Simulation summary

* amorphous InGaZnO4 cooled from the melt at 3 K/ps, O atom (bonded to 1 In and 2 Ga; 3.73 Å from the defect) at interstitial H (charge +1; as a hydroxyl; nearest metals Zn at 2.4 Å, Zn at 2.5 Å, In at 2.6 Å, In at 2.8 Å and Ga at 3.3 Å): LAK on r2SCAN geometries (remark: such values missed their lab check; a learned potential made the glass) oxygen-17 quadrupolar coupling C_Q 5.67 MHz